1. ordered MoTa₀.₅Nb₀.₅O₄ [Cmm2], -4.5% (001) biaxial strain: DFT-PBEsol density of states within about 0.4 eV of the Fermi level 0.400 states/eV per atom
2. ordered InSb₀.₈₇₅As₀.₁₂₅ [R3]: DFT-PBEsol density of states within about 0.4 eV of the Fermi level 0.179 states/eV per atom
3. Ag₂CuSn [Pm], -1.6% axial strain in the [010] direction: DFT-PBE density of states within about 0.4 eV of the Fermi level 0.260 states/eV per atom, energy relative to the unstrained cell 0.924 meV/atom, uniaxial stress, positive in tension -1.282 GPa
4. Cu6Sn5 [C2/c], +1.5% biaxial strain in the (001) plane: DFT (LDA) density of states within about 0.4 eV of the Fermi level 0.324 states/eV per atom, energy relative to the unstrained cell 4.277 meV/atom, mean in-plane stress, positive in tension 2.645 GPa
5. Pd₅CuSn₆ [P3̄m1], keeping the Au₅CuSn₆ lattice: DFT-PBEsol density of states within about 0.4 eV of the Fermi level 0.495 states/eV per atom
6. Ir₅CoAl₆ [Cmmm], +2% axial strain in the [100] direction: DFT-PBE density of states within about 0.4 eV of the Fermi level 0.254 states/eV per atom, spin polarisation near the Fermi level 24.05 %, largest spin moment on one atom 0.680 μB, energy relative to the unstrained cell 4.828 meV/atom, uniaxial stress, positive in tension 5.766 GPa
7. Nb2WHfO8 [C2/m], on the lattice of Nb2WVO8: PBE+U density of states within about 0.4 eV of the Fermi level 0.495 states/eV per atom
8. TeMo₃O₁₂ [Pm]: rVV10 (remark: doubtful) density of states within about 0.4 eV of the Fermi level 0.108 states/eV per atom
9. AlB2P3 [P-6m2]: r2SCAN+D4 density of states within about 0.4 eV of the Fermi level 0.227 states/eV per atom
10. VSnTe4 [P3m1], spins ferromagnetic: DFT-r2SCAN density of states within about 0.4 eV of the Fermi level 0.668 states/eV per atom, spin polarisation near the Fermi level 48.00 %, largest spin moment on one atom 1.928 μB
11. CoP₃ [Im3̄], +1.5% biaxial strain parallel to (111), zero out-of-plane strain: DFT-PBEsol (remark: doubtful) density of states within about 0.4 eV of the Fermi level 0.062 states/eV per atom
12. Hf₂Zr₅N₇ [C2/m], C2/m configuration, 33% heteroatomic pairs: DFT-PBEsol density of states within about 0.4 eV of the Fermi level 0.315 states/eV per atom, energy relative to the C2/m order with 38% unlike pairs 2.369 meV/atom
13. Pd3Rh3SbBi5 [Cm], -1.2% uniaxial strain along [010]: DFT-PBE density of states within about 0.4 eV of the Fermi level 0.587 states/eV per atom, energy relative to the unstrained cell 0.778 meV/atom, uniaxial stress, positive in tension -0.753 GPa
14. V12AlSn3 [Pmmm], at 5 GPa: DFT-PBE (remark: doubtful) density of states within about 0.4 eV of the Fermi level 1.253 states/eV per atom
15. Mo₆InS₈ [R3̄]: RPBE density of states within about 0.4 eV of the Fermi level 0.509 states/eV per atom
16. Ta₂MoC₃ [C2/m], -0.75% axial strain in the [001] direction: DFT-PBEsol density of states within about 0.4 eV of the Fermi level 0.394 states/eV per atom, energy relative to the unstrained cell 0.910 meV/atom, uniaxial stress, positive in tension -3.625 GPa